First-principles data

formula; space group; case; theory; remark; result
Si on C's site near the interface of SiO2 on 4H-SiC(11-20); -; 0.3 Å into the 4H-SiC from interface 2, at a site bonded to 1 O + 3 Si; HSE; "one site in one model; a metastable level; includes a wider rearrangement of the stack; its depth differs with its charge; this method missed its lab check"; "E_t − E_v (-1/-2), 4H-SiC 2.82 eV; -1/-2 transition level below the CBM of 4H-SiC 0.32 eV; trap energy E_T − E_V for the -1/-2 transition, with respect to the a-SiO₂ valence band 4.93 eV; trap level (-1/-2) below E_C of a-SiO₂ 2.55 eV"
W monomer on Cu(100) with a quarter of the first-layer atoms replaced by Sn; -; -; transition-state theory on RPBE with r²SCAN+rVV10's prefactor; "not checked against measurements; the adatom is metastable, as it's lower once it enters or rearranges the surface; the added element's arrangement is assumed"; "site-to-site jump frequency per path along the easiest direction at 25 °C 660000 s⁻¹; site-to-site jump frequency per path along the easiest direction at 100 °C 1.3e+07 s⁻¹; site-to-site jump frequency per path along the easiest direction at 250 °C 3.7e+08 s⁻¹; site-to-site jump frequency per path along the easiest direction at 400 °C 2.4e+09 s⁻¹"
h-BN-like Al₀.₇₅Sc₀.₂₅N with 8.33% Y substitution on the cation sublattice, layers constrained to be planar; -; stress-free, one quasi-random Al32Sc12Y4N48 cell; r²SCAN; not checked against measurements; "cell length a 3.458 Å; c-axis length 4.351 Å"
AlCl₃ at the CH₃-terminated Si(111) surface, one CH₃ per topmost Si; -; coverage 0.87 per nm², intact; rev-vdW-DF2//r²SCAN+rVV10; not checked against measurements; adsorption energy per half Al₂Cl₆ molecule consumed, free Al₂Cl₆ as reference 0.14 eV
oxygen vacancy (V_O) close to the interface between amorphous SiO₂ and amorphous InGaZnO₄; -; 1.2 Å into the amorphous InGaZnO4 from interface 2, at a site bonded to 3 In; HSE; one site in one model; "total spin magnetic moment (q = +2) 0.00 μB; d_min(In–In) across the vacancy, q = +2 3.72 Å"
clean (0001) surface of ruthenium; -; "(cyclopentadienyl)tris(dimethylamido)hafnium adsorbed on a full inhibitor layer of 1,2,4-triazole (bound by triazole → C2H3N3*; 3.8 per nm²), 1.57 nm² cell"; r²SCAN+rVV10; not checked against measurements; molecular ΔE_ads (negative for binding) -0.98 eV
B-tantalum pentoxide; -; copper interstitial (Cuᵢ); DD-RSH-CAM; "a lower state may be missing; less sure for a partly filled d or f shell; this method missed its lab check"; "E(2+/3+) - E_VBM 1.18 eV; E_CBM - E(2+/3+) 4.47 eV; E(+/2+) - E_VBM 4.21 eV; E_CBM - E(+/2+) 1.44 eV"
gallium arsenide; -; arsenic vacancy defect (Vac_As), charge +2, spin 1/2, about C3v symmetry, nucleus: Ga with 4 As at 2.45 to 2.46 Å, 7.83 Å from the atom with the most spin, mean of 6 alike; HSE; "this charge is never the stable one; rough, as it's sensitive to the k-mesh; the isotropic part lacks core polarization"; "A_iso(⁶⁹Ga) 12.6 MHz; Ga-69 dipolar hyperfine constant A_dip (A∥ = A_iso + 2A_dip) 0.41 MHz"
Si–Ge bond cleavage in SiH₂(GeH₃)-GeH₃ (SiGe cluster model) by HF with acetic acid in aqueous solution; -; 3 further explicit waters, etchant at 1 mol/L, its parts already together, associative path; ωB97M-V/SMD//B3LYP-D4; this method missed its lab check; "electronic energy ΔE of the prereaction complex referenced to the free reactants -24.0 kJ/mol; ΔE_elec of TS1 (Si–F formation, 2 H transfers) vs. separated reactants 23.8 kJ/mol; electronic energy ΔE of the first intermediate (an adduct) with the separated reactants as zero 14.9 kJ/mol; relative electronic energy of TS2 (Si-Ge scission, separated reactants as zero) 39.9 kJ/mol; electronic energy of the bond-cleaved second intermediate (new substituent at the center) measured from the reactants at infinite separation 31.4 kJ/mol; relative electronic energy of TS3 (H transfer, separated reactants set to zero) 36.9 kJ/mol"
the reaction AlH2F* → AlH2* + F* on Al/Ir-terminated IrAl(110); -; -; r²SCAN+rVV10//rev-vdW-DF2; "the same calculation in rev-vdW-DF2 missed its lab check; a bond is so stretched that an adsorbate may be little more than its pieces; the saddle has no imaginary mode on a rigid slab"; transition-state energy relative to the adsorbed reactant 1.67 eV
O vacancy in Ti₃AlC(001)/a-HfO₂/Ti₃AlC(001); -; 2.1 Å from the electrode's outer plane at interface 2, at a site bonded to 2 Hf + 1 Ti, 7.2×10¹³ per cm²; HSE; "one site in one model; run without spin"; defect-to-electrode electron transfer (Bader charge analysis) -0.01
low-density amorphous structure of InGaZnO₄ at 5.24 grams per cubic centimetre; -; "O atom (bonded to 1 In and 2 Ga; 3.96 Å from the defect) at an O vacancy holding two H (charge +2; as one H on metal and a hydroxyl; the missing O was bonded to 2 Ga and 1 Zn; nearest metals Ga at 1.9 Å, Ga at 1.9 Å, Zn at 2.6 Å, In at 3.6 Å and Ga at 3.8 Å)"; LAK on r²SCAN geometries; "such values missed their lab check; a learned potential made the glass"; NQCC C_Q for ¹⁷O 5.07 MHz
CH₃CN adsorbate on the Al/Ni-terminated NiAl(110) facet; -; -; detailed balance with unit sticking on r²SCAN+rVV10//rev-vdW-DF2; the same calculation in rev-vdW-DF2 missed its lab check on binding energies; "log₁₀ of the desorption rate coefficient in s⁻¹ at 200 °C 2.6; log₁₀ of the desorption rate coefficient in s⁻¹ at 300 °C 5.0; log₁₀ of the desorption rate coefficient in s⁻¹ at 400 °C 6.7"
gaseous Cl2; -; -; PBE0-D3(BJ); -; "permanent dipole moment 0.00 D; energy of the highest occupied molecular orbital (HOMO) -8.69 eV; computed HOMO–LUMO separation 5.61 eV; zero-point vibration energy 3.5 kJ/mol; standard molar entropy S°_m(298 K) 223 J/(mol K)"
gaseous Sb(NH2); -; name: amidoantimony; CCSD(T)//ωB97X-D3(BJ); not checked against measurements; anion VDE 0.97 eV
a-Ga-Zn-O (cation ratio Ga:Zn = 5:1); -; "Zn atom (neighbours O at 1.96, 1.96, 2.00 and 2.12 Å; H at 1.93 Å; nearest metal Ga at 2.83 Å; 1.93 Å from the defect) at interstitial H (charge 0; as H on metal; nearest metals Zn at 1.9 Å, Ga at 2.2 Å, Ga at 2.8 Å, Ga at 2.9 Å and Ga at 3.0 Å)"; r²SCAN; "a learned potential made the glass; the isotropic part lacks core polarization; this form is never the stable one in HSE06"; "⁶⁷Zn isotropic hf coupling -36.8 MHz; ⁶⁷Zn hyperfine coupling A_xx (smallest-magnitude principal value) -28.6 MHz; intermediate-magnitude principal component of the zinc-67 hyperfine interaction -37.0 MHz; ⁶⁷Zn HFC tensor principal value of greatest magnitude -44.8 MHz"
Al₆Re; Cmcm; disorder due to antisite defects, long-range order parameter 0.75, where 1 is ordered and 0 random, atoms at rest, averaged over directions; LDA + Kubo-Greenwood on PBEsol geometries; "not checked against measurements; the perfect host distorts too"; electrical resistivity in the T → 0 limit 161 μΩ-cm
amorphous InGaZnO_x (In/Ga/Zn molar ratio 3/1/2); -; "Zn atom (bonded to 5 O; 2.29 Å from the defect) at interstitial H (charge +1; as a hydroxyl; nearest metals Zn at 2.3 Å, Zn at 2.3 Å, Zn at 2.5 Å, In at 2.6 Å and In at 2.7 Å)"; r²SCAN; "not checked against measurements; a learned potential made the glass; without the cell's charged background, about 0.2 eV higher per unit of positive charge; with the core hole its sign may differ"; "initial-state chemical shift of the Zn 1s binding energy from its mean in the defect-free film -0.17 eV; initial-state Zn 1s core-level shift (CLS) from the same atom's binding energy in the pristine structure 0.08 eV"
solid-phase Mo₂Cl₁₀; -; molecular crystal, space group C2/m, 3 formula units per primitive cell; rev-vdW-DF2; "the crystal's vibrations may need more k-points; the crystal's electronic state is unsure"; lowest zone-centre optical phonon wavenumber 32 cm⁻¹
amorphous InGaZnO_x (In/Ga/Zn molar ratio 4/2/3); -; "O atom (bonded to 3 In and 1 Zn; 3.98 Å from the defect) at interstitial H (charge -1; as a hydroxyl; nearest metals Zn at 2.6 Å, In at 2.6 Å, In at 2.7 Å, Ga at 2.8 Å and Ga at 3.1 Å)"; r²SCAN; "such values missed their lab check; a learned potential made the glass; it may ionize in a larger cell; metals trap two of the electrons, and in HSE06 such forms are almost never as stable as charge +1"; "NQCC C_Q for ¹⁷O -1.82 MHz; electric field gradient asymmetry parameter 0.88"
zinc-blende GaP; F-43m; interstitial H, charge -1, C3v symmetry, local vibrational mode: the highest of 2, mainly a stretch of Ga-H; PBEsol at r²SCAN's lattice; rough, as the stretch pulls hard on its neighbours; harmonic frequency calculated in the 64-atom host supercell with one k-point 1188 cm⁻¹
monolayer of MoS2, with one top S in 16 missing; -; recoil ejection of S from the surface, kick along the outward normal to the S atom, which has 3 S-Mo bonds to the surface and is outermost, 1.40 nm² cell at 0 K, one trajectory after a recoil of 6.603 eV; r²SCAN molecular dynamics; -; "peak magnitude of the restoring force acting on the S recoil 4.36 eV/Å; height gained by the sulfur atom at the force maximum 0.70 Å; trajectory angle to the surface normal upon detachment of the sulfur 2 °; in-plane kinetic energy of S on leaving the surface 0.00 eV; lattice kinetic energy as the departing S atom clears the slab 0.17 eV; largest displacement of any substrate atom when the sulfur atom breaks free of the surface 0.16 Å"
AlN(10-10), with one NH2 on each top Al and one H on each top N; -; reaction N-H* + SiH3(NiPr2) → N-SiH3* + HNiPr2 (first ligand exchange), 0.93 nm² cell; transition-state theory on HSE06-D3(BJ)//r²SCAN+rVV10; "r2SCAN+rVV10 missed its lab check on barriers; a higher saddle may lie on the way"; "log₁₀ of the first-order rate constant for reaction from the adsorbed state, in s⁻¹, at 100 °C 2.2; log₁₀ of the first-order rate constant for reaction from the adsorbed state, in s⁻¹, at 200 °C 4.1; log₁₀ of the first-order rate constant for reaction from the adsorbed state, in s⁻¹, at 300 °C 5.3; log₁₀ of the first-order rate constant for reaction from the adsorbed state, in s⁻¹, at 400 °C 6.1"
a-SiO₂ with a low mass density; -; one Ar atom, at one cell's lowest site, centred 3.35 Å from the nearest atom of the undisturbed glass, closest contact Ar to O 3.36 Å; rev-vdW-DF2 on r²SCAN+rVV10 geometries; "not checked against measurements; the glass is a bond-switching model"; incorporation energy E_inc (free-gas reference, negative means bound) -0.21 eV